ReCa3Na3O8 [R-3m, no. 166]; r²SCAN shifted to the HSE06 gap; long-wavelength index of refraction 1.95; high-frequency relative permittivity 3.81; refractive index at 589 nm 2.06; long-wavelength birefringence 0.073; birefringence (λ = 589 nm) 0.083; constringence 8.4
LuKCs2As2 [Ibam, no. 72]; r²SCAN+rVV10 shifted to the HSE06 gap; long-wavelength index of refraction 2.41; high-frequency relative permittivity 5.80; refractive index at 589 nm 2.78; long-wavelength birefringence 0.135; birefringence (λ = 589 nm) 0.240; photon energy at which the direct absorption coefficient reaches 1 μm⁻¹ 1.92 eV
CrLi6Br8 [I4/mmm, no. 139]; r²SCAN+U shifted to the HSE06 gap; long-wavelength index of refraction 1.79; high-frequency relative permittivity 3.22; refractive index at 589 nm 1.83; long-wavelength birefringence 0.020; birefringence (λ = 589 nm) 0.015; photon energy at which the direct absorption coefficient reaches 1 μm⁻¹ 2.73 eV
TlFrCl3 [R-3, no. 148]; r²SCAN+rVV10 shifted to the HSE06 gap; long-wavelength index of refraction 2.06; high-frequency relative permittivity 4.25; refractive index at 589 nm 2.79; long-wavelength birefringence 0.015; birefringence (λ = 589 nm) 0.105; photon energy at which the direct absorption coefficient reaches 1 μm⁻¹ 2.24 eV